Computed values

A Ti substitutional on In in CsRbLiInCl6 (space group #216) (site fraction 1/4) was studied in PBEsol, where its largest spin moment on one atom equals 0.847 μB.

A Fe substitutional on Mo (3-fold site) in Hf2Mo2C3 (space group #160) (site fraction 1/8) was studied in MACE-MPA-0 (machine-learned potential), where its substitution energy equals 0.9 eV.

In3Al2N2As3 (space group Cm) was studied in MACE-MPA-0 (machine-learned potential), where its bulk modulus equals 78 GPa.

A Ge substitutional on In in In2AuSb3 (space group #8) (site fraction 1/10) was studied in PBEsol, where its lattice constant a equals 7.647 Å, its lattice constant b equals 13.78 Å, its lattice constant c equals 4.531 Å, its mean distance from the doped site to its 4 nearest neighbours equals 2.674 Å and its change in volume per atom equals -1.003 %.

Within LDA, an isolated sheet of ZrSn3Se8 (space group #164) (thickness 1 layer) (remark: doubtful: it includes the strain energy of another functional's geometry) is found to have a formation energy of -0.5 eV/atom.

The (110) facet of L10 PdNi (film 7.5 angstroms in thickness) was studied in PBEsol, where its surface energy equals 2.1 J/m2.

The (100) surface of In2GaSb3 (space group I-4m2) (4.5 Å film) was studied in PBEsol, where its electron affinity equals 4.0 eV.

The (001) facet of MnNbSi2 (space group #4) (film 14.3 angstroms in thickness) was studied in r²SCAN, where its net magnetic moment equals 0.4 μB/atom.

Hf2TeSe3 (space group P-3m1) was studied in rev-vdW-DF2, where its computed band gap equals 0.0 eV.

Within PBE, the neutral W vacancy (next to 5 S and 1 Te) in a sheet of W3S5Te (27 atoms/cell) (remark: doubtful) is found to have an electron affinity of 4.8 eV.

The neutral Ti vacancy in beta-TiCl3 (Ti-rich limit, 24-atom supercell) was studied in r2SCAN+rVV10 (remark: doubtful: it includes the strain energy of another functional's geometry), where its formation energy equals 3.0 eV.

Within PBE+D3(BJ), an isolated sheet of Pt3Se4S2 (space group #146) (thickness 1 layer) (remark: doubtful) is found to have an ionization energy of 5.7 eV.

Within LDA, cubic TiP2O7 (space group #205) (remark: doubtful: it includes the strain energy of another functional's geometry) is found to have a formation energy of -2.7 eV/atom.

Within r²SCAN, an Al substitutional on Si in GeSi2O6 (space group #5) (25% Al doping) is found to have a net spin moment of the cell of 1 μB and a largest spin moment on one atom of 0.232 μB.

The (010) facet of WMo (space group #65) (film 13.5 angstroms in thickness) was studied in PBE, where its surface energy equals 3.0 J/m2.

Within r2SCAN+rVV10, TiMoCo6 (space group #187) is found to have a density of states within about 0.4 eV of the Fermi level of 0.968 states/eV per atom.

The neutral O vacancy (site 7 of 8) in Hf2MoWO10 (space group #8) (28 atoms/cell) was studied in PBEsol, where its largest shift of a host atom equals 0.373 Å.

A Cl substitutional on N (site 2 of 2) in Hf2TiN3 (space group #12) (site fraction 1/15) was studied in LDA, where its density of states within about 0.4 eV of the Fermi level equals 0.395 states/eV per atom.

Within r²SCAN, the neutral W vacancy in a sheet of WHfSTe3 (36-site supercell, all Δμ = 0 relative to the elemental phases) (remark: doubtful: it includes the strain energy of another functional's geometry) is found to have a formation energy of 2.0 eV.

Within PBE+D3(BJ), AlGaCl6 (space group #5) is found to have a lattice constant a of 5.995 Å, a lattice constant b of 10.38 Å, a lattice constant c of 6.184 Å, a density of 2.815 g/cm³, a mean distance to the nearest neighbour of 2.338 Å and a β of the conventional cell of 108.4 °.

A Cd substitutional on Mg in MgHfB4 (space group #47) (site fraction 1/4) was studied in PET-OMat-S (machine-learned potential), where its substitution energy equals 2.5 eV.

Within PBE, a Ga substitutional on Fe (site 2 of 2) in FeCoSi (space group #164) (-1.2% biaxial strain in the (0001) plane (indexed on the ordered cell), 25% Ga doping) is found to have a mean distance from the doped site to its 14 nearest neighbours of 2.603 Å and a change in volume per atom of 1.162 %.

Neutral interstitial B in Mo3B2 (space group #127) (B-rich limit, 30-atom supercell) was studied in PET-OMat-S (machine-learned potential), where its formation energy equals 2.5 eV.

Within PBE, the (100) surface of HfNi2GaAs (space group I4mm) (5.7 Å film) is found to have a surface energy of 1.5 J/m2.

Neutral interstitial Ga in In5GaP6 (space group #156) (36-site supercell, all Δμ = 0 relative to the elemental phases) was studied in rSCAN (remark: doubtful: it includes the strain energy of another functional's geometry), where its formation energy equals 2.6 eV.

Within PET-OMat-S (machine-learned potential), HfZr7Si8 (space group C2) is found to have a bulk modulus of 139 GPa.

Cs4Bi3Cl3 (space group Cm) was studied in PBEsol (remark: doubtful), where its density of states within about 0.4 eV of the Fermi level equals 0.552 states/eV per atom.

In5AlAs4P2 (space group #25) was studied in r²SCAN, where its lattice constant a equals 4.210 Å, its lattice constant b equals 12.68 Å and its lattice constant c equals 5.954 Å.

Within PBEsol, HfC (space group I4/mmm) (under +1% of biaxial strain in the (001) plane) is found to have a lattice constant a of 3.289 Å and a lattice constant c of 4.587 Å.

Within RPBE, ScInAlGaN4 (space group #6) (remark: doubtful: it includes the strain energy of another functional's geometry) is found to have a formation energy of -0.7 eV/atom.

YAl2InN4 (space group #10) was studied in HSE06@PBE, where its computed band gap equals 2.6 eV.

The (11-20) facet of TaNbCN (space group #160) (film 9.5 angstroms in thickness) was studied in r²SCAN, where its work function equals 3.8 eV.